Computed values

Calculations on Au2Ag5 in C2/m with WC yield a calculated band gap Eg of 0.0 eV.
With PBEsol+DMFT, we obtain for Ni2Al in I4/mmm a calculated band gap Eg of 0.0 eV.
With PBEsol+U, we obtain for LuAgO in P4/nmm a calculated band gap Eg of 0.0 eV.
With r2SCAN meta-GGA, we obtain for LaYTa2O8 in P2 (biaxial ε∥ = -2.4%, (001) plane) a calculated band gap Eg of 4.5 eV.
With DD-r2SCANH, we obtain for In3GaAl2N6 in P3m1 a calculated band gap Eg of 2.0 eV.
Calculations on In2Ga2AsP2Sb in P2 (+2% biaxial strain in the (100) plane) with DFT-LDA yield a calculated band gap Eg of 0.0 eV.
With r2SCAN+SOC, we obtain for PdAgZnIn in F-43m a calculated band gap Eg of 0.0 eV.
With WC, we obtain for BaSrTe2 in P4/mmm (uniaxial [001] strain of +1%) a calculated band gap Eg of 1.9 eV.